Simulation summary

When YLaO3 (P3m1) is calculated with HSEsol, the calculated electronic band gap is 5.53 eV.